MoO2Cl2 adsorbed on a full inhibitor layer of trimethoxy(propyl)silane (bound by Si(nPr)(OMe)3 + H* → SiC5H13O2* + CH4O; 2.8 per nm²), less one molecule per cell, on amorphous SiO2 with 4.1 OH per nm² (1.45 nm² cell, gas at 10 Pa) was studied in transition-state theory on HSE06-D3(BJ)//r²SCAN+rVV10 (remark: not checked against measurements; one patch of a glass that a learned potential made; the slab has a lower form; with estimated vibrations), where its log10 of the fractional coverage of physisorbed or chemisorbed intact molecules in equilibrium with the gas at 400 °C, not counting reactions equals -6.8.

Within r²SCAN+rVV10, bis(acetylacetonato)dicarbonylruthenium adsorbed on AlN(0001) with 75% of the surface Al atoms bearing NH2 and 25% bearing NH3 (cell footprint 1.00 nm²) (remark: crowded by its periodic images; the polar slab has an unscreened field) is found to have a d_min(O_molecule–H_surface) of 2.42 Å and a net Bader charge on the adsorbed molecule of -0.03 e.

Within r2SCAN, H interstitial in amorphous InGaZnO4 (cooling rate 270 K/ps) (average for O sites with 3 Ga nearest neighbors) (remark: a learned potential made the glass; not checked against measurements) is found to have a relative site energy versus the average O site (q = +1) of 0.19 eV.

Within r²SCAN-D4//PBE0-D3(BJ), the gas-phase reaction [Ti(NEtMe)4]2 → 2 Ti(NEtMe)4 (remark: not checked against measurements; the dimer is a loose pair) is found to have a dissociation enthalpy at 298 K of 30.8 kJ mol⁻¹.